DFT results

According to HSE06, AlGa2ZnBa (I-4m2) (remark: doubtful: it includes the strain energy of another functional's geometry) has a formation energy of -0.41 eV per atom.

According to r2SCAN, Li2RaTiSe4 (I-42m) has a formation energy of -1.60 eV per atom.

According to PBEsol, Si3CO8 (C2) has a formation energy of -2.34 eV per atom.

At the PBEsol level, ZnHg2MgTe4 (R3m) (ordering with R3m symmetry, 10% of pairs unlike) shows a formation energy of -0.36 eV per atom.

At the SevenNet-l3i5 (machine-learned potential) level, Ni7Ti2 (C2/m) shows a formation energy of -0.39 eV per atom.

At the AM05 level, HfAg3NaTe4 (P-43m) shows a formation energy of -0.46 eV per atom.

At the PET-OMat-S (machine-learned potential) level, Al6AgNiRu2 (Amm2) shows a formation energy of -0.46 eV per atom.

According to r2SCAN, rhodium monosilicide (C2/m) has a formation energy of -0.74 eV per atom. Experiment gives RhSi (P213) a formation enthalpy of -122.17 kJ/mol.